Simulation summary

HSE06 with spin–orbit coupling gives CB electrons in rubidium dodecahydro-closo-dodecaborate (Fm-3, #202) a Seebeck coefficient at 600 K and a carrier concentration of 1e+18 cm⁻³ of -512 uV/K, a Seebeck coefficient at 600 K and a carrier concentration of 1e+19 cm⁻³ of -316 uV/K and a Seebeck coefficient at 600 K and a carrier concentration of 1e+20 cm⁻³ of -138 uV/K.
r2SCAN predicts that V2AgTlO6 (C2/c, #15) has a max. phonon frequency of 963 cm^-1, a highest LO phonon frequency at Γ of 961 cm^-1, an average phonon frequency of 332 cm^-1, a Debye characteristic temperature from the first moment of the phonon spectrum of 637 K, a max. phononic bandgap width of 118 cm^-1 and a ZPVE of 61.8 meV per atom.
r2SCAN with spin–orbit coupling gives CB electrons in SnRhCuS4 (Imma, #74) (remark: The undoped crystal's own electrons and holes change the coefficient by 10 μV/K or more up to 10¹⁹ per cm³ at 900 K, and the second set's often at heavier doping and lower temperature too. Those values hang on the gap, and on giving electrons and holes the same relaxation time. r2SCAN usually makes a gap too narrow. HSE06 gives these bands a gap of 1.55 eV) a largest ratio of power factor to scattering time at 300 K of 16 ×10¹⁰ W/(m K² s), a largest ratio of power factor to scattering time at 600 K of 47 ×10¹⁰ W/(m K² s) and a largest ratio of power factor to scattering time at 900 K of 78 ×10¹⁰ W/(m K² s).
r2SCAN predicts that LaInAs2O8 (I-4, #82) has a max. polar LO freq. of 868 cm^-1.
r2SCAN gives PtGdSb (F-43m, #216) an average second-order on-site IFC of Gd atoms of 155 N/m, an average second-order on-site IFC of Pt atoms of 94 N/m and an average second-order on-site IFC of Sb atoms of 123 N/m.
HSE06 with spin–orbit coupling gives holes in rubidium tetraphenylborate (I-42m, #121) (remark: The holes are so heavy that they may hop rather than move in bands, which the calculation assumes) a Seebeck coefficient at 600 K and a carrier concentration of 1e+18 cm⁻³ of 807 uV/K, a Seebeck coefficient at 600 K and a carrier concentration of 1e+19 cm⁻³ of 608 uV/K, a Seebeck coefficient at 600 K and a carrier concentration of 1e+20 cm⁻³ of 409 uV/K and a Seebeck coefficient at 600 K and a carrier concentration of 1e+21 cm⁻³ of 204 uV/K.
r2SCAN predicts that SnRhPt2 (P4/mmm, #123) has a plasma frequency along the a axis of 3.2 eV and a c-axis plasma frequency of 3.6 eV.
r2SCAN gives SnSr2S4 (Ama2, #40) a dE_g/dT at 300 K of -1.36 meV/K, a zero-point renormalization of the band gap of -258 meV, a ΔE_g at 300 K relative to the static-lattice gap of -540 meV, a band gap shift ΔE_g at 300 K relative to 0 K of -282 meV and a Tr(ε_∞)/3 of 4.80.
r2SCAN+rVV10 gives InGeSe (R-3m, #166) (T/K = 600) a frequency at 50% cumulative lattice thermal conductivity of 46 cm^-1 and a frequency at 90% cumulative lattice thermal conductivity of 96 cm^-1.
HSE06 predicts that double perovskite MgCa2TeO6 has an ε_∞ of 3.32, a real part of the refractive index of 1.82, a linear birefringence of 0.013, a sub-gap reflectivity R of 0.085 and an electronic contribution to the polarizability of 12.2 Å³ per formula unit.
r2SCAN predicts that Cr4GaNiSe8 (F-43m, #216) (T/K = 300) has a phonon thermal conductivity (κ_ph) of 10 W/m·K, a κ_lat without phonon-isotope scattering of 10 W/m·K, a κ_ph with boundary scattering for 100 nm grains of 5.1 W/m·K, a thermal diffusivity α (lattice only) of 5.3 mm²/s, a C_V per unit volume of 1.90 MJ/(m³ K) and a heat-capacity-weighted anharmonic phonon linewidth as a percentage of frequency of 0.56.
r2SCAN gives URb2Si4O12 (P-1, #2) (T/K = 300) a phonon frequency below which 50% of the heat is carried for a grain size of 100 nm of 164 cm^-1 and a phonon frequency below which 90% of the heat is carried for a grain size of 100 nm of 620 cm^-1.
r2SCAN predicts that RuTiSi (Pnma, #62) has a pressure coefficient of the highest-frequency mode of 3.4 cm-1/GPa, a γ_i of the highest-frequency mode of 1.52, a smallest Gruneisen parameter of phonon modes at 50 cm-1 and above of -1.4 and a B of 196 GPa.
r2SCAN predicts that GaOF (P41212, #92) has an E_hull of 14 meV per atom, a cohesive energy (E_coh) of 4.62 eV per atom and a D_calc of 5.20 g/cm3.
r2SCAN gives 1:2 ordered perovskite barium magnesium niobate a vibrational frequency with the highest IR intensity of 198 cm^-1, an IR intensity of the most intense mode of 5262 km/mol, a total IR intensity of 18202 km/mol and a max. polar LO freq. of 790 cm^-1.
r2SCAN+U and HSE06 predicts that Mn5MgO8 (I-4m2, #119) has a max. polar LO freq. of 728 cm^-1.
r2SCAN with spin–orbit coupling predicts that holes in Rb6OBr4 (R-3c) (remark: The holes are so heavy that they may hop rather than move in bands, which the calculation assumes) has a largest ratio of power factor to scattering time at 300 K of 1.2 ×10¹⁰ W/(m K² s), a largest ratio of power factor to scattering time at 600 K of 0.70 ×10¹⁰ W/(m K² s) and a largest ratio of power factor to scattering time at 900 K of 0.48 ×10¹⁰ W/(m K² s).
r2SCAN+U gives CaMg30VO32 (P4/mmm) an isochoric specific heat capacity (298 K) of 0.888 J/(g K).
HSE06 with spin–orbit coupling predicts that holes in AgGaTeSe (Cc) has a Seebeck coefficient at 300 K and a carrier concentration of 1e+18 cm⁻³ of 376 uV/K, a Seebeck coefficient at 300 K and a carrier concentration of 1e+19 cm⁻³ of 198 uV/K, a Seebeck coefficient at 300 K and a carrier concentration of 1e+20 cm⁻³ of 95 uV/K and a Seebeck coefficient at 300 K and a carrier concentration of 1e+21 cm⁻³ of 45 uV/K.
r2SCAN+U predicts that MnSrSi2O6 (C2/c, #15) (remark: without LO-TO splitting) has an ω_max(Γ) of 1048 cm^-1.
r2SCAN predicts that K4Mo2O6S2·3H2O (C2/c, #15) has a root-mean-square displacement of potassium atoms along a at 298 K of 0.164 Å, a r.m.s. amplitude of vibration of potassium parallel to the b axis at 298 K of 0.171 Å, a square root of the c-axis mean-square displacement (MSD) of K at 298 K of 0.169 Å, a root-mean-square displacement of molybdenum atoms along a at 298 K of 0.136 Å, a r.m.s. amplitude of vibration of molybdenum parallel to the b axis at 298 K of 0.131 Å and a square root of the c-axis mean-square displacement (MSD) of Mo at 298 K of 0.139 Å.
r2SCAN gives WO3 (P63/mcm) a B of 140 GPa. In experiments on WO3 (P21/c), the bulk modulus is 27 GPa.
r2SCAN+U gives NiBaO2 (Cmcm, #63) a vibrational Helmholtz free energy at 50 K of 55 meV per atom, a vibrational Helmholtz free energy at 100 K of 52 meV per atom, a vibrational Helmholtz free energy at 200 K of 39 meV per atom, a vibrational Helmholtz free energy at 298 K of 18 meV per atom, a vibrational Helmholtz free energy at 600 K of -86 meV per atom and a vibrational Helmholtz free energy at 1000 K of -281 meV per atom.
HSE06 with spin–orbit coupling gives Ga2BaH2 (P-3m1, #164) an undoped thermopower at 300 K with ∇T along a of -5 uV/K, an undoped thermopower at 600 K with ∇T along a of -2 uV/K, an undoped thermopower at 900 K with ∇T along a of 2 uV/K, an intrinsic Seebeck coefficient along the c axis at 300 K of -65 uV/K, an intrinsic Seebeck coefficient along the c axis at 600 K of -104 uV/K and an intrinsic Seebeck coefficient along the c axis at 900 K of -128 uV/K.